First-principles data

According to N12-SX, the (1 0 0) face of CsAlH2 in Cmcm (5.9 Å film) has an ionisation energy of 1.9 eV. According to DFT (PBEsol), Ni4AgIn in F-43m (remark: not the ground state; doubtful) has a lattice parameter along the a axis of 6.757 Å. At the r2SCAN+D3(BJ)-ATM level, a phosphorus-on-carbon substitution in cubic NbC (1 in 27) (remark: doubtful) shows a substitutional energy of 1.4 eV. According to DD-RSH-CAM, a nitrogen-on-oxygen substitution (site 2 of 3) in BaCaHf2O6 in Imm2 (1 in 18) (remark: doubtful) has a calculated largest energy gap near the Fermi level of 3.558 eV. At the PET-MAD-S 1.6 (machine-learned potential) level, the (1 0 0) face of In4GaP2As3 in C2 (9.3 Å film) shows a surface energy γ of 0.9 J/m2. Experimentally, V2O3 (R-3c) has a work function of 4.9 eV (photoemission spectroscopy). According to r2SCAN meta-GGA, the (11-20) face of corundum-type V2O3 in R-3c (9.5 Å film) has a work function of 4.1 eV. At the DFT (PBEsol) level, Ag substituting for Si in NiSi2 in Fm-3m (1 in 16) shows a substitutional energy of 0.8 eV. At the r2SCAN meta-GGA level, W substituting for Nb in Ti2NbRuAl4 in Pmmm (1 in 4) shows a substitutional energy of 0.8 eV. At the HISS level, the (1 1 0) face of Pt5Au in P4/mmm (9.9 Å film) shows a work function of 5.8 eV. According to DFT (PBEsol), the (11-20) face of HgZn2S2Se in R3m (5.9 Å film) has an ionisation energy of 5.9 eV. According to DFT-LDA, a sheet of As2O3 in C2 (3 layers) has a m_h* (harmonic average over directions) of 1.032 mₑ. According to DFT (PBEsol), ordered Mg0.5Zn1.5Y in P-3m1 has a density of electronic states g(E) within roughly 0.4 eV on either side of the Fermi level of 0.524 states/eV per atom.